DFT results

AlSc2GaIn2N6 (Cm) / GGA-PBE / density: 5.037 g/cm^3 / average nearest-neighbor distance: 2.004 angstrom / cell parameter a: 5.943 angstrom / b lattice parameter: 10.33 angstrom / c lattice constant: 5.372 angstrom / conventional unit cell angle β: 90.13 °
PdWSi (Fmm2) / GGA-PBE / density: 12.15 g/cm^3 / average nearest-neighbor distance: 2.562 angstrom / average distance d_avg from Pd to the 10 nearest atoms: 2.757 angstrom
Ca4OF6 (P42/nmc) / GGA-PBEsol / density: 3.069 g/cm^3 / average nearest-neighbor distance: 2.278 angstrom / cell parameter a: 7.597 angstrom / c lattice constant: 5.443 angstrom / average distance d_avg from Ca to the 7 nearest atoms: 2.336 angstrom
InAl2N3 (Cm) / GGA-PBEsol / density: 4.880 g/cm^3 / average nearest-neighbor distance: 1.931 angstrom / cell parameter a: 11.98 angstrom / b lattice parameter: 3.233 angstrom / c lattice constant: 7.662 angstrom / conventional unit cell angle β: 104.7 °
ditantalum carbide (P-31m) / GGA-PBE / density: 14.85 g/cm^3 / average nearest-neighbor distance: 2.186 angstrom / cell parameter a: 5.420 angstrom / c lattice constant: 4.932 angstrom / average distance d_avg from C to the 6 nearest atoms: 2.189 angstrom [experimental value: Ta2C (hcp): density 14.86 g/cm³]
ordered Zn0.25Cd0.75O (P-43m) / GGA-PBE / density: 6.138 g/cm^3 / average nearest-neighbor distance: 2.096 angstrom / cell parameter a: 5.016 angstrom / average distance d_avg from Zn to the 4 nearest atoms: 2.016 angstrom / average distance d_avg from Cd to the 4 nearest atoms: 2.229 angstrom
Al2ScGaO6 (R3) / GGA-PBEsol / density: 4.636 g/cm^3 / average nearest-neighbor distance: 1.899 angstrom / cell parameter a: 4.979 angstrom / c lattice constant: 13.24 angstrom / average distance d_avg from Al to the 6 nearest atoms: 1.928 angstrom / average distance d_avg from Sc to the 6 nearest atoms: 2.114 angstrom
Si4Sn3Ge (Pm) / GGA-PBEsol / density: 4.410 g/cm^3 / average nearest-neighbor distance: 2.470 angstrom / cell parameter a: 7.209 angstrom / b lattice parameter: 4.163 angstrom / c lattice constant: 13.79 angstrom / conventional unit cell angle β: 100.0 °
ordered SrHf0.5Ti0.5O3 (I4/m) / r²SCAN / density: 6.469 g/cm^3 / average nearest-neighbor distance: 2.109 angstrom / cell parameter a: 5.629 angstrom / c lattice constant: 8.062 angstrom / average distance d_avg from Hf to the 6 nearest atoms: 2.061 angstrom / average distance d_avg from Ti to the 6 nearest atoms: 1.967 angstrom
Ni6Pd3Co2Mn (Pm) / GGA-PBEsol / density: 9.928 g/cm^3 / average nearest-neighbor distance: 2.472 angstrom / cell parameter a: 5.118 angstrom / b lattice parameter: 3.601 angstrom / c lattice constant: 8.075 angstrom / conventional unit cell angle β: 108.4 °
In3Sb2P (I-4m2) / GGA-PBE / density: 5.189 g/cm^3 / average nearest-neighbor distance: 2.751 angstrom / cell parameter a: 4.562 angstrom / c lattice constant: 19.03 angstrom / average distance d_avg from Sb to the 4 nearest atoms: 2.841 angstrom / average distance d_avg from P to the 4 nearest atoms: 2.662 angstrom
ordered K0.5Na1.5Ag4S3 (Cm) / r²SCAN / density: 5.123 g/cm^3 / average nearest-neighbor distance: 2.611 angstrom / cell parameter a: 16.96 angstrom / b lattice parameter: 4.183 angstrom / c lattice constant: 11.22 angstrom / conventional unit cell angle β: 108.6 °
CdIn2SeS3 (P1) / r²SCAN / density: 4.547 g/cm^3 / average nearest-neighbor distance: 2.506 angstrom / cell parameter a: 5.763 angstrom / b lattice parameter: 5.805 angstrom / c lattice constant: 6.917 angstrom / average distance d_avg from Se to the 3 nearest atoms: 2.616 angstrom
NiCoPt2Lu4Sb4 (R3m) / GGA-PBEsol / density: 11.18 g/cm^3 / average nearest-neighbor distance: 2.681 angstrom / cell parameter a: 4.462 angstrom / c lattice constant: 43.80 angstrom / average distance d_avg from Ni to the 8 nearest atoms: 2.705 angstrom / average distance d_avg from Co to the 8 nearest atoms: 2.682 angstrom
NbHfSr2O6 (P21/c) / GGA-PBEsol / density: 6.846 g/cm^3 / average nearest-neighbor distance: 2.137 angstrom / cell parameter a: 5.697 angstrom / b lattice parameter: 5.706 angstrom / c lattice constant: 9.900 angstrom / conventional unit cell angle β: 125.1 °
Cu4Sc3Y (Im-3m) / GGA-PBEsol / density: 5.695 g/cm^3 / average nearest-neighbor distance: 2.829 angstrom / cell parameter a: 6.532 angstrom / average distance d_avg from Y to the 8 nearest atoms: 2.829 angstrom / average distance d_avg from Sc to the 8 nearest atoms: 2.829 angstrom